At the scalar-relativistic PBE0 level, an isolated pair of neutral Ti and Kr atoms (lowest electronic state found, relative to the separate atoms) (remark: not checked against measurements) shows an interaction energy (0.25 Å apart) of 8470.7 eV, an interaction energy (0.3 Å apart) of 5547.3 eV, an interaction energy (0.35 Å apart) of 3855.8 eV, an interaction energy (0.4 Å apart) of 2666.0 eV, an interaction energy (0.45 Å apart) of 1873.1 eV and an interaction energy (0.5 Å apart) of 1359.3 eV.
According to ωB97X-D3(BJ), gaseous YCl3(OMe2)⁺ (doublet, cation of: trichloro(dimethyl ether)yttrium) has a largest Cl-Y-O angle of 111 degrees.
At the HSE06 ΔSCF on r²SCAN+rVV10 geometries level, an F atom (bonded to Ge of the surface) of reacted XeF2 (split into Xe (with no bond to the surface), F (on Si) and F (on Ge)) on Si$_{0.5}$Ge$_{0.5}$(100)-2×1 with 1 ML of H (one on every dimer atom) (0.82 nm⁻² coverage) (remark: not checked against measurements; one random arrangement of the alloy; other products may be lower) shows a core-level F 1s binding-energy shift (relative to F bonded to Xe in gaseous XeF2) of -2.45 eV.
According to a collision-limit estimate on r²SCAN-D4//PBE0-D3(BJ), the gas-phase reaction SiF3(Me-amd) → SiF3 + Me-amd (Me-amd: N,N'-dimethylacetamidinato) (remark: not checked against measurements) has a log10 of an upper bound on the high-pressure rate constant in s⁻¹ (200 °C) of -27.2, a log10 of an upper bound on the high-pressure rate constant in s⁻¹ (300 °C) of -19.0 and a log10 of an upper bound on the high-pressure rate constant in s⁻¹ (400 °C) of -13.2.
At the ωB97M-V/SMD//B3LYP-D4 with no outer waters level, the [RuF6]²⁻ dianion in the aqueous phase (octahedral, spin multiplicity 3) shows a lowest Wiberg bond order from Ru to F of 0.46 and a highest Wiberg bond order from Ru to F of 0.56.
According to rev-vdW-DF2, Mo-substituted Ru(10$\bar{1}$1) (one host atom replaced in the top layer) has a height of Mo above the clean surface's top atoms of 0.04 Å, a displacement of Mo from the lattice site of 0.05 Å, a distance from Mo to the nearest Ru of 2.56 Å, a Bader charge of Mo of 0.61 e and a largest displacement of a host atom of 0.03 Å.
At the r2SCAN level, a Ga atom (bonded to 4 O; 3.95 Å from the defect) at an O vacancy (charge 0; the missing O was bonded to 2 In and 1 Ga; nearest metals Ga at 1.7 Å, In at 1.9 Å, In at 2.7 Å, In at 3.5 Å and In at 3.6 Å) in amorphous-phase InGaZnO$_4$ (remark: not checked against measurements; a learned potential made the glass; with the core hole its sign may differ) shows an initial-state Ga 1s binding-energy shift (relative to its element's mean in the defect-free film) of -0.13 eV and an initial-state Ga 1s binding-energy shift (relative to the same atom without the defect) of 0.04 eV.
According to r²SCAN molecular dynamics, a recoiling Mg atom in MgO (Fm-3m) (bonded to 6 O, 184-atom cell at 0 K, kicked along [0.39 -0.47 -1], 32° from pointing at a bonded neighbour, on a line that passes 1.1 Å from the O atom 1.8 Å ahead, one trajectory after a recoil of 61.6 eV) has a potential energy over the perfect crystal's (at 3.05 fs) of 3.54 eV, a potential energy over the perfect crystal's (at 4.6 fs) of 9.15 eV, a potential energy over the perfect crystal's (at 6.75 fs) of 15.21 eV, a potential energy over the perfect crystal's (at 10.37 fs) of 16.29 eV, a potential energy over the perfect crystal's (at 15.11 fs) of 32.16 eV and a potential energy over the perfect crystal's (at 22.88 fs) of 26.56 eV.
According to transition-state theory with Eckart tunneling on r²SCAN-D4//ωB97X-D3(BJ), the gas-phase reaction HfCpCl3 + SiH(OSiH3)3 → Hf(Si(OSiH3)3)CpCl2 + HCl (second reactant: a molecular model of a hydride; surface modeled: silica) (remark: not checked against measurements; another of the model's groups binds in the highest saddle, which may lie too low) has a log10 of the rate constant in cm³ molecule⁻¹ s⁻¹ (100 °C, high-pressure limit) of -45.8, a log10 of the rate constant in cm³ molecule⁻¹ s⁻¹ (200 °C, high-pressure limit) of -39.7, a log10 of the rate constant in cm³ molecule⁻¹ s⁻¹ (300 °C, high-pressure limit) of -35.6 and a log10 of the rate constant in cm³ molecule⁻¹ s⁻¹ (400 °C, high-pressure limit) of -32.8.
According to one-shot HSE06 on r²SCAN+rVV10 orbitals and geometries, an antipolar Pbca Hf$_{0.5}$Zr$_{0.5}$O$_2$ (100) slab in vacuum (2 cation layers) (indexing cell: 10.0 × 5.2 × 5.1 Å, cation order: alternating Hf/Zr planes, adsorbates: none) (remark: not checked against measurements; the k-mesh can miss a band edge) has an electron affinity (from the bulk band edge, mean of both faces) of 2.45 eV.
According to DD-RSH-CAM (Thomas-Fermi range), a-InGaO_x (In:Ga = 1:1) (remark: a learned potential made the glass; this method's gaps are too wide, to judge by measurements; larger cells give narrower gaps) has a computed gap with tail states of 4.32 eV.
At the HSE06 on r²SCAN+rVV10 geometries level, antipolar orthorhombic (Pbca) Hf0.5Zr0.5O2 with Sc on 6.25% of the cation sites and compensating vacancies on 1.56% of the O sites (clamped to the polar phase's (111) plane at +3% biaxial strain, in its own lowest orientation, one quasi-random Hf15Zr15Sc2O63 cell) (remark: not checked against measurements) shows a computed band gap (counting any defect levels) of 5.28 eV.
At the DD-PBE0 on HSE06 geometries level, Cu on Ti's site in anatase TiO2 (I41/amd) (charge 0, spin 3/2, about C2v symmetry, nucleus: Ti with 6 O at 1.88 to 1.98 Å, 3.75 Å from the atom with the most spin, mean of 2 alike) (remark: a lower, rearranged state exists) shows a net spin on the atom (in its Voronoi cell) of 0.017 electrons.
At the DD-r²SCAN level, C on O's site next to C on O's site in monoclinic ZrO2 (P21/c) (in its lowest form at each charge) (remark: not checked against measurements) shows a relaxation volume (charge 0) of 9.4 Å³, a slope of the formation energy with tensile biaxial strain in the (001) plane (charge 0) of -52 meV/% and a slope of the formation energy with tensile strain under uniaxial stress along [100] (charge 0) of 8 meV/%.
According to PBE0-D3(BJ)//ωB97X-D3(BJ), gaseous AlH2(OiPr) (name: dihydrido(isopropoxo)aluminium) (remark: not checked against measurements) has a vertical ionization energy of 10.01 eV, an adiabatic ionization energy of 9.25 eV, an adiabatic electron affinity of 0.26 eV and an anion vertical detachment energy of 1.03 eV.
At the rev-vdW-DF2 level, the in-layer Mn interstitial defect in free-standing ML 2H-WSe$_2$ (remark: the same atoms are lower as another defect; such values missed their lab check) shows a transition level above valence band (+1/0) of 0.47 eV, a transition level below conduction band (+1/0) of 1.12 eV, a transition level relative to the vacuum level (+1/0) of -4.84 eV, a transition level above valence band (0/-1) of 1.57 eV, a transition level below conduction band (0/-1) of 0.03 eV and a transition level relative to the vacuum level (0/-1) of -3.75 eV.
At the r2SCAN level, an In atom (bonded to 5 O; 3.64 Å from the defect) at interstitial H (charge +1; as a hydroxyl; nearest metals In at 2.9 Å, In at 2.9 Å, In at 2.9 Å, In at 3.1 Å and In at 3.1 Å) in amorphous-phase In$_2$O$_3$ (remark: such values missed their lab check, which had only other elements; a learned potential made the glass) shows a quadrupole coupling C_Q of ¹¹⁵In of 104 MHz and a field-gradient asymmetry η of 0.52.
At the RPBE//rev-vdW-DF2 level, CH3CHCHC adsorbed on Ni/Si-terminated NiSi(010) (axes b < a < c) (remark: the same calculation in rev-vdW-DF2 missed its lab check) shows a formation energy (against CH4(g) and H2(g)) of 4.29 eV.
According to PBEsol ΔSCF on r²SCAN+rVV10 geometries, a Br atom (in Br3Si; bonded to Si, and to Cu of the surface; one of 2 alike) of reacted SiBr4 (split into Br3Si (on Cu) and Br (on Cu)) on clean Cu(111) surface (1.14 nm⁻² coverage) (remark: its lab check passed, but had no case like this; other products may be lower) has a core-level Br 3d5/2 binding energy (from the Fermi level, calibrated to one measured line) of 69.04 eV.
According to a collision-limit estimate on CCSD(T)//PBE0-D3(BJ), the gas-phase reaction NbO(NMe2)3 → NbO(NMe2)2 + NMe2 (remark: not checked against measurements) has a log10 of an upper bound on the high-pressure rate constant in s⁻¹ (200 °C) of -18.8, a log10 of an upper bound on the high-pressure rate constant in s⁻¹ (300 °C) of -12.0 and a log10 of an upper bound on the high-pressure rate constant in s⁻¹ (400 °C) of -7.3.
According to PBEsol + Boltzmann transport with a constant relaxation time, NiTa$_2$Se$_5$ (Cmcm) (relaxed using the r2SCAN functional, a the shortest axis and c the longest) (remark: the same calculation in r2SCAN missed its lab check on Hall coefficients for a constant mean free path; without dispersion, so weakly bound layers or chains may lie too far apart; the mean Hall coefficient's sign depends on the scattering that is assumed; so anisotropic that a polycrystal's value can lie far from the mean) has an ordinary weak-field Hall coefficient at 295 K (negative if electron-like) (field along a) of -68.1 ×10⁻¹⁰ m³/C, an ordinary weak-field Hall coefficient at 295 K (negative if electron-like) (field along b) of 46.1 ×10⁻¹⁰ m³/C, an ordinary weak-field Hall coefficient at 295 K (negative if electron-like) (field along c) of 7.75 ×10⁻¹⁰ m³/C and an ordinary weak-field Hall coefficient at 295 K (negative if electron-like) (averaged over directions) of -4.74 ×10⁻¹⁰ m³/C.
At the r2SCAN level, the three-layer twin on (111) in Si (Fd$\bar{3}$m) (two-interface total) (remark: not checked against measurements) shows a fault energy of 38.6 mJ/m² and a fault energy before relaxation of 43.0 mJ/m².
At the scalar-relativistic PBE0 level, the calcium–cadmium neutral-atom pair in isolation (classical trajectories on the repulsive branch of the lowest potential curve found, at the stated c.m. energy) (remark: not checked against measurements) shows a momentum-transfer cross section (at 100 eV) of 4.33 Å², a momentum-transfer cross section (at 300 eV) of 2.57 Å², a momentum-transfer cross section (at 1000 eV) of 1.38 Å² and a momentum-transfer cross section (at 3000 eV) of 0.691 Å².
At the r²SCAN+rVV10 with PBEsol's Born charges and ε∞ level, CaZrO$_3$ crystallized in a perovskite lattice (film with +1% equibiaxial strain in the (001) plane, P21/m symmetry, axes a$_{pc}$ ≤ b$_{pc}$, monodomain, cell fully clamped, 0 K) (remark: not checked against measurements) shows a mean static permittivity of 42.3, a static permittivity normal to the film of 27.5, a static permittivity along a of 34.2, a static permittivity along b of 65.2 and a static permittivity along c of 27.5.